Calculated properties

When rhombohedral Hf2Au2InGa (space group R3m) (1/1 SL) is calculated with PBEsol (remark: doubtful), the mean high-frequency relative permittivity is 21.22 and the long-wavelength refractive index n∞ averaged over polarisation directions is 4.607. When hexagonal RbZnP (space group P63/mmc) is calculated with PBEsol (remark: doubtful), the mean high-frequency relative permittivity is 8.415 and the long-wavelength refractive index n∞ averaged over polarisation directions is 2.901. We ran AK13 on monoclinic Mg2SnSiN4 (space group Pm) (2/2 SL) and found that its mean high-frequency relative permittivity is 4.622 and its long-wavelength refractive index n∞ averaged over polarisation directions is 2.150. We ran PBEsol on tetragonal ZrSnS4 (space group I-4) and found that its mean high-frequency relative permittivity is 6.125 and its long-wavelength refractive index n∞ averaged over polarisation directions is 2.475. When Li2Lu2Pd2SiGe (space group R3m) (1 + 1 superlattice) is calculated with PBEsol (remark: doubtful), the mean high-frequency relative permittivity is 20.87 and the long-wavelength refractive index n∞ averaged over polarisation directions is 4.569. When tetragonal Rb2CuAuC4 (space group P4/mmm) (1/1 SL) is calculated with PBEsol, the mean high-frequency relative permittivity is 3.932, the strong-absorption onset (α = 10 μm⁻¹) is 2.104 eV, the n at 193 nm is 1.552, the extinction coefficient κ (λ = 193 nm) is 0.450 and the long-wavelength refractive index n∞ averaged over polarisation directions is 1.983. When orthorhombic ordered Sn0.5Ge0.5Se2 (space group P2221) (2/2 SL) is calculated with PBEsol (remark: doubtful), the mean high-frequency relative permittivity is 8.235 and the long-wavelength refractive index n∞ averaged over polarisation directions is 2.870. When monoclinic K2Al2SeS3 (space group Cm) is calculated with PBEsol, the mean high-frequency relative permittivity is 5.392 and the long-wavelength refractive index n∞ averaged over polarisation directions is 2.322.